{"formula": "reaction Ir(CH2CHCHCH2)(Cp)* → Ir(cyclo[CCHCHCHCH])(CH2CHCHCH2)* + H* on Ir(111) precovered with 1.9 (Cp) per nm²", "case": "surface cell area 1.61 nm²", "xc": "harmonic transition-state theory on r2SCAN+rVV10//rev-vdW-DF2", "remark": "the same calculation in rev-vdW-DF2 missed its lab check on clean surfaces' barriers; the layer has a lower arrangement that the search missed; may be too fast, as any rise to the separated fragments isn't counted", "log10 of the forward rate constant in s⁻¹ (200 °C)": 12.0, "log10 of the forward rate constant in s⁻¹ (300 °C)": 12.1, "log10 of the forward rate constant in s⁻¹ (400 °C)": 12.3}
{"formula": "cyclo[CH₂CH₂CHCHCHCHCHCH]* → cyclo[CH₂CHCHCHCHCHCHCH]* + H* step on η2-CuAl(001) (Al/Cu termination, axes b < c < a)", "xc": "harmonic transition-state theory on r2SCAN+rVV10//rev-vdW-DF2", "remark": "the same calculation in rev-vdW-DF2 missed its lab check on barriers", "log10 of the forward rate constant in s⁻¹ (200 °C)": 1.2, "log10 of the forward rate constant in s⁻¹ (300 °C)": 3.3, "log10 of the forward rate constant in s⁻¹ (400 °C)": 4.8, "log10 of the backward rate constant in s⁻¹ (300 °C, per site at unit coverages)": 6.3, "log10 of the reaction probability per collision from the gas (300 °C)": 0.0}
{"formula": "SiI₂N(CH₃)₂_ad → SiIN(CH₃)₂_ad + I_ad on the (010) facet of ScSi terminated by both Sc and Si (axis lengths c < a < b)", "xc": "harmonic transition-state theory on r2SCAN+rVV10//rev-vdW-DF2", "remark": "the same calculation in rev-vdW-DF2 missed its lab check on barriers; the saddle is mainly another motion than the bond's breaking; a reactant or product has no intact minimum", "log10 of the forward rate constant in s⁻¹ (200 °C)": 11.7, "log10 of the forward rate constant in s⁻¹ (300 °C)": 11.8, "log10 of the forward rate constant in s⁻¹ (400 °C)": 11.9}
{"formula": "the reaction Rh(hfac)(CO)2* → Rh(CF3C(O)CC(CF3)O)(CO)2* + H* on Rh(111) precovered with 11.4 Al per nm²", "case": "1.57 nm² cell, hfac: hexafluoroacetylacetonate", "xc": "harmonic transition-state theory on optB88-vdW//rev-vdW-DF2", "remark": "the same calculation in rev-vdW-DF2 missed its lab check on clean surfaces' barriers; the surface itself rearranges; it may split as it lands; the layer has a lower arrangement that the search missed; the layer rearranges into a higher form than its reference, and a lower one may exist; the search may have missed a lower arrangement of the layer; may be too fast, as any rise to the separated fragments isn't counted", "log10 of the forward rate constant in s⁻¹ (200 °C)": -9.6, "log10 of the forward rate constant in s⁻¹ (300 °C)": -5.7, "log10 of the forward rate constant in s⁻¹ (400 °C)": -2.9}
{"formula": "reaction Ru(C2H5)(Cp)* → Ru(C2H5)* + (Cp)* on Ru(10-11)", "xc": "harmonic transition-state theory on r2SCAN+rVV10//rev-vdW-DF2", "remark": "the same calculation in rev-vdW-DF2 missed its lab check on barriers; an adsorbate's ring lies on the surface, and has nearly left its metal; the barrier may be too low, as DFT didn't follow the whole path", "log10 of the forward rate constant in s⁻¹ (200 °C)": 11.2, "log10 of the forward rate constant in s⁻¹ (300 °C)": 11.4, "log10 of the forward rate constant in s⁻¹ (400 °C)": 11.6}
{"formula": "CHNH* → CH* + NH* step on a mixed Al/Ni-terminated NiAl(110) slab carrying 5.3 co-adsorbed Al(CH₃) per nm²", "case": "surface cell area 0.94 nm²", "xc": "harmonic transition-state theory on r2SCAN+rVV10//rev-vdW-DF2", "remark": "the same calculation in rev-vdW-DF2 missed its lab check on clean surfaces' barriers", "log10 of the forward rate constant in s⁻¹ (200 °C)": -0.9, "log10 of the forward rate constant in s⁻¹ (300 °C)": 1.6, "log10 of the forward rate constant in s⁻¹ (400 °C)": 3.3}
{"formula": "N₂O(ads) → N₂(ads) + O(ads) on Mo(110) at a CH₂CHCHCH₂ precoverage of 1.8 nm⁻²", "case": "surface cell area 1.12 nm²", "xc": "harmonic transition-state theory on r2SCAN+rVV10//rev-vdW-DF2", "remark": "the same calculation in rev-vdW-DF2 missed its lab check on clean surfaces' barriers; the layer rearranges into a higher form than its reference, and a lower one may exist; an adsorbed state may be short-lived; it may split as it lands; the layer has a lower arrangement that the search missed; no saddle, as the path falls straight to the products", "log10 of the forward rate constant in s⁻¹ (200 °C)": 13.0, "log10 of the forward rate constant in s⁻¹ (300 °C)": 13.1, "log10 of the forward rate constant in s⁻¹ (400 °C)": 13.1}
{"formula": "Cl loss from Si2Cl6* to give SiCl2SiCl3* and Cl* on the Si-terminated (111) facet of C54-type TiSi2 already carrying 8.8 Si adatoms per nm²", "case": "1.36 nm² cell", "xc": "harmonic transition-state theory on optB88-vdW//rev-vdW-DF2", "remark": "the same calculation in rev-vdW-DF2 missed its lab check on clean surfaces' barriers; DFT didn't follow the whole path", "log10 of the forward rate constant in s⁻¹ (200 °C)": 7.1, "log10 of the forward rate constant in s⁻¹ (300 °C)": 8.0, "log10 of the forward rate constant in s⁻¹ (400 °C)": 8.6, "log10 of the backward rate constant in s⁻¹ (300 °C, per site at unit coverages)": 2.5, "log10 of the reaction probability per collision from the gas (300 °C)": -3.3}
{"formula": "reaction Mo((CH3)3CN)2(N(CH3)2)2* → Mo((CH3)3CN)2(N(CH3)2)* + N(CH3)2* on Si-terminated tetragonal MoSi2(112) precovered with 4.8 CH3 per nm²", "case": "surface cell area 1.65 nm²", "xc": "harmonic transition-state theory on r2SCAN+rVV10//rev-vdW-DF2", "remark": "the same calculation in rev-vdW-DF2 missed its lab check on clean surfaces' barriers; the surface itself rearranges; the layer rearranges into a higher form than its reference, and a lower one may exist; may be too fast, as any rise to the separated fragments isn't counted", "log10 of the forward rate constant in s⁻¹ (200 °C)": -8.9, "log10 of the forward rate constant in s⁻¹ (300 °C)": -6.0, "log10 of the forward rate constant in s⁻¹ (400 °C)": -4.0, "log10 of the reaction probability per collision from the gas (300 °C, if the layer doesn't block it)": -19.5}
{"formula": "Si₂H₆* ⟶ SiH₃SiH₂* + H* on a 4.0 nm⁻² Cp-precovered, Si-terminated CoSi₂(111) surface", "case": "surface cell area 1.49 nm²", "xc": "harmonic transition-state theory on rev-vdW-DF2", "remark": "this method missed its lab check on clean surfaces' barriers; the layer has a lower arrangement that the search missed", "log10 of the forward rate constant in s⁻¹ (200 °C)": 1.3, "log10 of the forward rate constant in s⁻¹ (300 °C)": 3.1, "log10 of the forward rate constant in s⁻¹ (400 °C)": 4.4, "log10 of the reaction probability per collision from the gas (300 °C, if the layer doesn't block it)": -8.9}
{"formula": "dissociation of adsorbed Al(CH₃)₃ into adsorbed Al(CH₃)₂ and CH₃ on the Al-terminated Al₃Ti(110) surface precovered with 17.1 aluminum atoms per nm²", "case": "surface cell area 1.4 nm²", "xc": "harmonic transition-state theory on r2SCAN+rVV10//rev-vdW-DF2", "remark": "the same calculation in rev-vdW-DF2 missed its lab check on clean surfaces' barriers; the surface itself rearranges", "log10 of the forward rate constant in s⁻¹ (200 °C)": 10.2, "log10 of the forward rate constant in s⁻¹ (300 °C)": 10.8, "log10 of the forward rate constant in s⁻¹ (400 °C)": 11.1, "log10 of the backward rate constant in s⁻¹ (300 °C, per site at unit coverages)": 8.1, "log10 of the reaction probability per collision from the gas (300 °C)": -1.2}
{"formula": "SiH₃Cl* → SiH₃* + Cl* step on NiSi(111) with Ni/Si termination and a dmap precoverage of 1.9 nm⁻²", "case": "1.54 nm² cell, dmap: 1-dimethylamino-2-propoxide", "xc": "harmonic transition-state theory on rev-vdW-DF2", "remark": "this method missed its lab check on clean surfaces' barriers; the layer has a lower arrangement that the search missed; the barrier may be too low, as DFT didn't follow the whole path", "log10 of the forward rate constant in s⁻¹ (200 °C)": 10.8, "log10 of the forward rate constant in s⁻¹ (300 °C)": 11.1, "log10 of the forward rate constant in s⁻¹ (400 °C)": 11.3, "log10 of the backward rate constant in s⁻¹ (300 °C, per site at unit coverages)": 2.1, "log10 of the reaction probability per collision from the gas (300 °C, if the layer doesn't block it)": -0.2}
{"formula": "reaction Cu(dmap)2* → Cu(dmap)* + dmap* on Al-terminated θ-CuAl2(001) precovered with 10.9 O per nm²", "case": "1.83 nm² cell, dmap: 1-dimethylamino-2-propoxide", "xc": "harmonic transition-state theory on optB88-vdW//rev-vdW-DF2", "remark": "the same calculation in rev-vdW-DF2 missed its lab check on clean surfaces' barriers; the surface itself rearranges; the layer rearranges into a higher form than its reference, and a lower one may exist; an adsorbed state may be short-lived; it may split as it lands; the layer has a lower arrangement that the search missed", "log10 of the forward rate constant in s⁻¹ (200 °C)": 7.1, "log10 of the forward rate constant in s⁻¹ (300 °C)": 7.8, "log10 of the forward rate constant in s⁻¹ (400 °C)": 8.4}
{"formula": "reaction Al(CH3CH(CH2)CH3)2(MeCp)* → Al(CH3CH(CH2)CH3)2* + (MeCp)* on Al-terminated D023-ZrAl3(110)", "xc": "harmonic transition-state theory on r2SCAN+rVV10//rev-vdW-DF2", "remark": "the same calculation in rev-vdW-DF2 missed its lab check on barriers", "log10 of the forward rate constant in s⁻¹ (200 °C)": 10.8, "log10 of the forward rate constant in s⁻¹ (300 °C)": 11.3, "log10 of the forward rate constant in s⁻¹ (400 °C)": 11.7, "log10 of the backward rate constant in s⁻¹ (300 °C, per site at unit coverages)": 3.6, "log10 of the reaction probability per collision from the gas (300 °C)": 0.0}
{"formula": "reaction Mo((CH3)3CN)2(N(CH3)2)2* → Mo(CH3C(CH2)(CH3)N)((CH3)3CN)(N(CH3)2)2* + H* on Si-terminated Mo3Si(110)", "xc": "harmonic transition-state theory on optB88-vdW//rev-vdW-DF2", "remark": "the same calculation in rev-vdW-DF2 missed its lab check on barriers", "log10 of the forward rate constant in s⁻¹ (200 °C)": -4.9, "log10 of the forward rate constant in s⁻¹ (300 °C)": -1.8, "log10 of the forward rate constant in s⁻¹ (400 °C)": 0.5}
{"formula": "CO* → C* + O* on Al/Ru-terminated RuAl(110)", "xc": "harmonic transition-state theory on optB88-vdW//rev-vdW-DF2", "remark": "the same calculation in rev-vdW-DF2 missed its lab check on barriers", "log10 of the forward rate constant in s⁻¹ (200 °C)": -6.1, "log10 of the forward rate constant in s⁻¹ (300 °C)": -3.0, "log10 of the forward rate constant in s⁻¹ (400 °C)": -0.8, "log10 of the backward rate constant in s⁻¹ (300 °C, per site at unit coverages)": -2.3, "log10 of the reaction probability per collision from the gas (300 °C)": -0.2}